{"formula": "Hf6NO", "sg": "P3", "xc": "HSE06", "remark": "doubtful: it includes the strain energy of another functional's geometry", "energy of formation [eV per atom]": -1.20}
{"formula": "Pb2Sn2ZnS5", "sg": "R3m", "xc": "MACE-MPA-0 (machine-learned potential)", "remark": "doubtful: it relaxed to a cell whose proportions differ from the given one's by over 8%", "energy of formation [eV per atom]": -0.44}